Simulation summary

PBEsol on HSE06 geometries run on β-Ga2O3 (space group C2/m), Ca on Ga's site next to a vacancy of O, charge +2, spin 1/2, on the Ga site with 4 O at a mean 1.84 Å and the O site with 3 Ga at a mean 1.91 Å, about C1 symmetry finished: integrated spin density summed over all Ca sites = 0.00 electrons, integrated spin density summed over all Ga sites = -0.02 electrons, integrated spin density summed over all O sites = 1.02 electrons
r²SCAN on HSE06 geometries run on cubic yttrium oxide, calcium on the yttrium site complexed with nitrogen on the oxygen site, q = -1, S = 1/2, 6-fold coordinated Y site with a mean O–Y distance of 2.28 Å, approximate C1 symmetry finished: integrated spin density summed over all Ca sites = 0.03 electrons, integrated spin density summed over all N sites = 0.86 electrons, integrated spin density summed over all O sites = 0.11 electrons, integrated spin density summed over all Y sites = -0.01 electrons